DFT results

SevenNet-0 (machine-learned potential) predicts that Mn3Fe2Co2 (R3m) has a K0 of 266 GPa.
HSE06 gives Na5HF4 (C2/m) (-0.5% (010) biaxial strain) a V/N of 12.6 A^3/atom.
PBEsol predicts that AlTaO4 (aluminum orthotantalate) (P1) (fixed GaTaO4 cell) has a hole effective mass mh* harmonically averaged over directions of 2.845 m₀.
MS-PBEl gives Pd6SbTe2 (I4mm) (-1% (001) biaxial strain) a near-Fermi-level density of states (DOS, window half-width ≈ 0.2 eV) of 0.565 states/eV per atom.
HSE06 gives BaCu3O4 (Cmmm) (remark: doubtful: it includes the strain energy of another functional's geometry) a formation enthalpy of -1.26 eV per atom.
PBEsol gives Sr3CaO (Pm-3m) a near-Fermi-level density of states (DOS, window half-width ≈ 0.2 eV) of 0.596 states/eV per atom, a G_Hill of 11.88 GPa, an E_Hill of 31.27 GPa, an elastic stiffness c11 of 32.32 GPa, an elastic stiffness c12 of 26.38 GPa and an elastic stiffness c44 of 26.99 GPa.
r2SCAN gives In3Ga2As3Sb2 (Imm2) (+3% uniaxial strain along [010]) a V/N of 29.1 A^3/atom.
GAM gives CoNiAl2 (Fm-3m) a V/N of 11.9 A^3/atom.
r2SCAN predicts that Cu8Ga (I4/mmm) has a near-Fermi-level density of states (DOS, window half-width ≈ 0.2 eV) of 0.314 states/eV per atom, a G_Hill of 49.74 GPa, an E_Hill of 134.9 GPa, an elastic stiffness c11 of 253.0 GPa, an elastic stiffness c12 of 79.06 GPa and an elastic stiffness c13 of 139.5 GPa.
SevenNet-0 (machine-learned potential) predicts that SrCuBr4 (I4/mcm) has a V/N of 30.5 A^3/atom.
MGGAC predicts that Cs2CrClBr5 (I4mm) (alternating spin-up and spin-down (101) planes) has a largest atomic spin magnetic moment of 2.831 μB.
MEAM (force field) predicts that FeCo7 (Pmmm) has a V/N of 11.2 A^3/atom.
r2SCAN predicts that Sc3Cu4 (I4/mmm) (+0.8% biaxial strain in the (001) plane) has a net magnetization of 0.15 μB per atom.
PBEsol gives Cd2SnGeP3As (Cm) a V/N of 24.3 A^3/atom.
PBEsol gives AgNi2VS4 (P-42m) (+1% (001) biaxial strain) a lattice parameter a of 5.311 angstrom, a length of lattice vector c of 5.650 angstrom, a ρ_calc of 4.215 g/cm3, a mean NN distance of 2.243 angstrom, a min. Ni–1NN distance of 2.207 angstrom and a longest Ni–neighbour distance in the first coordination sphere of 2.207 angstrom.
r2SCAN predicts that LaRhH6 (R-3m) has a lattice parameter a of 4.658 angstrom, a length of lattice vector c of 11.84 angstrom, a ρ_calc of 5.548 g/cm3 and a mean NN distance of 1.755 angstrom.
PBEsol+DMFT predicts that CaMnTeSO8 (P3m1) has a largest screened d-shell local moment in the paramagnetic phase of 4.819 μB and a largest unscreened (instantaneous) d-shell local moment of 4.838 μB.
r2SCAN+D3(BJ) predicts that Ti2Pt3S3Se7 (P3m1) has a near-Fermi-level density of states (DOS, window half-width ≈ 0.4 eV) of 0.220 states/eV per atom.
PET-OMAD-S (machine-learned potential) predicts that Al2GeS (I-42d) (under 4 GPa pressure) has an elastic stiffness c44 of 38.31 GPa, a Poisson's ratio (Voigt–Reuss–Hill average) of 0.337, a polycrystalline longitudinal elastic wave velocity vl of 6.138 km s⁻¹, a polycrystalline transverse sound velocity of 3.040 km s⁻¹ and a Debye temperature from elastic constants of 370.3 K.
r2SCAN predicts that Ba3SrMn2O6 (C2) has an average Mn-site bond length (4 nearest neighbors) of 1.974 angstrom.
LDA gives Y2C electride (R-3m) (+5.4% shear strain between [0001] and [11-20]) a near-Fermi-level density of states (DOS, window half-width ≈ 0.2 eV) of 0.948 states/eV per atom and a mean carrier speed at the Fermi energy of 2.179 10⁵ m/s.
PBEsol predicts that Ag3HfH7 (Fmm2) has a V/N of 8.7 A^3/atom.
PBEsol predicts that Pd7In (I4/mmm) (-1.5% strain applied along the [001] axis) (remark: doubtful) has an E_strained − E_unstrained of 0.932 meV per atom.
r2SCAN gives Cu6Sn (R-3m) (+1.5% biaxial strain in the (10-10) plane) a V/N of 13.1 A^3/atom.